DFT results

With ωB97M-V/SMD//B3LYP-D4 with no outer waters, we obtain for [TaOF3(OH)2]²⁻(aq) (singlet octahedral complex) an intrinsic atomic orbital charge on Ta of 1.96 e, a mean intrinsic atomic orbital charge per F ligand of -0.66 e, an intrinsic atomic orbital charge on the oxo ligand of -0.92 e, a mean intrinsic atomic orbital charge per hydroxide ligand of -0.53 e and an intrinsic atomic orbital charge on the most positive H of 0.386 e.
With r²SCAN+rVV10, we obtain for an Al atom (in AlCl2; bonded to 2 Cl, and to 3 Rh of the surface) of reacted AlCl3 (split into AlCl2 (on Rh) and Cl (on Rh)) on pristine Rh(111) (areal coverage of 1.01 per square nanometer) (remark: other products may be lower) a shortest bond length Al-Cl of 2.10 Å, a longest bond length Al-Cl of 2.23 Å, a shortest bond length Al-Rh (to the surface) of 2.38 Å, a longest bond length Al-Rh (to the surface) of 2.75 Å and a height above the adsorbate-free surface's top heavy atom of 2.0 Å.
Calculations on the aqueous cleavage of the Si-O bond of SiF3-OB(OH)2 (a cluster model of borosilicate glass) by HF (3 further explicit waters, etchant at 1 mol/L, associative path) with r²SCAN-D4/SMD//B3LYP-D4 (remark: this method missed its lab check; the change with temperature is unreliable) yield a log10 of the Eyring rate per bond in s⁻¹ (80 °C, 1 mol/L of etchant) of 7.8.
With B2GP-PLYP-D3(BJ)//ωB97X-D3(BJ), we obtain for the gas-phase reaction e + HSCH2CH2SH → HSCHCH2SH + H⁺ + 2e (parent molecule: 1,2-ethanedithiol) (remark: not checked against measurements) a thermochemical threshold energy at 0 K of 17.43 eV.
With ωB97M-V/C-PCM//B3LYP-D4, we obtain for the conversion of H2O and SiH(GeH3)3 to Si(OH)(GeH3)3 and H2 in an aqueous medium (undissociated solutes at 1 mol L⁻¹ in pure water, no explicit solvent molecules) (remark: checked against only a few measurements) a Gibbs energy of reaction at 25 °C of -46.9 kJ/mol.
With r²SCAN-D4/SMD//B3LYP-D4, we obtain for aqueous Si–H oxidation of SiF3-H with H2O2 as the oxidant (multistep oxidation in 1 M etchant with 3 extra explicit solvent waters) (remark: this method missed its lab check; the change with temperature is unreliable) a log10 of the Eyring rate per bond in s⁻¹ (80 °C, 1 mol/L of etchant) of 7.4.
With HSE06 on r²SCAN+rVV10 geometries, we obtain for monoclinic (P21/c) HfO2 with Ce on 3.12% of the cation sites (stress-free, one quasi-random Hf31CeO64 cell) (remark: not checked against measurements) a theoretical band gap (counting any defect levels) of 4.10 eV.
Calculations on gaseous Zr(NHMe)(OMe)3 (name: trimethoxo(methylamido)zirconium) with PBE0-D3(BJ)//ωB97X-D3(BJ) (remark: not checked against measurements; the ion is at best metastable) yield an adiabatic electron affinity of -0.40 eV and an anion vertical detachment energy of 0.61 eV.
Calculations on an Pt(110) substrate with a pseudomorphic Ir coating with PBEsol (remark: the same calculation in r2SCAN+rVV10 missed its lab check on wetting) yield an energy per atom to add monolayer 1 from the unstrained bulk metal (negative if it wets) of 0.72 eV, an energy per atom to add monolayer 2 from the unstrained bulk metal of 0.02 eV, an energy per atom to add monolayer 3 from the unstrained bulk metal of 0.11 eV, a change in surface energy from the first monolayer, against the bulk metal of 1.06 J/m², a binding energy per atom of the first monolayer against free atoms (positive if bound) of 7.66 eV and an energy per atom to bury the first monolayer under the substrate's top layer of -0.44 eV.
With ωB97M-V//ωB97X-D3(BJ), we obtain for the fragmentation pathway [PHBr]⁺ → PH + [Br]⁺ (gas phase) (remark: not checked against measurements) a dissociation energy at 0 K of 5.61 eV.
With LAK + defect scattering theory, we obtain for an Al vacancy (V_{Al}) in tetragonal intermetallic Al3Ta (I4/mmm, tetragonal) (Al 4d site, D0_22 structure) (remark: not checked against measurements; only the initial slope, as a whole at.% may add far less; may not be converged with the cell's size; spin-orbit coupling would change it) a residual resistivity in the dilute limit (averaged over directions) of 49.1 μΩ cm per at.%.
With PBEsol, we obtain for the polar Pca2₁ phase of HfO2 with 3.12 cat.% Be and compensating vacancies on 1.56% of O sites (coherently strained (001) film, +2% biaxial, disorder represented by one Hf31BeO63 quasirandom cell, single ferroelectric domain, 1-axis long, 3-axis parallel to the fluorite-referenced polarization) (remark: not checked against measurements) a piezoelectric constant d33,f of a clamped film (along its normal) of -7.58 pm/V.